| formula | space group | method | enthalpy of formation [eV atom⁻¹] |
|---|---|---|---|
| Ga3Cu4PdSr2 | P-4m2 | DFT-r2SCAN | -0.30 |
| C6H5O3N | P21/m | r2SCAN+rVV10 | -0.31 |
| GaAuMg | F-43m | DFT-r2SCAN | -0.43 |
| AuRh4Ti3 | R-3m | DFT-r2SCAN | -0.75 |
| ZrPtSn | P63mc | DFT-r2SCAN | -0.97 |
| Pu2MnNa3Te6 | C2/m | r2SCAN+rVV10 | -1.12 |
| HfZr2Fe3 | P4/mmm | DFT-r2SCAN | -0.06 |
| CoP2O7 | P21/c | r2SCAN+U | -1.88 |
| Nd4GeO8 | Pnma | DFT-r2SCAN | -3.30 |
| WPuTlO6 | Imma | r2SCAN+U | -2.26 |
| PdBaSb3 | Cmcm | r2SCAN+rVV10 | -0.68 |
| ZrPd2Si | Cmcm | DFT-r2SCAN | -0.87 |
| Ru2LaGeAs | I4mm | DFT-r2SCAN | -0.83 |
| BaZnSe2O6 | P21/c | DFT-r2SCAN | -1.62 |
| In5Mn2Ti4 | P2/m | DFT-r2SCAN | -0.20 |
| SnPd4Ba2Ge3 | P-4m2 | DFT-r2SCAN | -0.68 |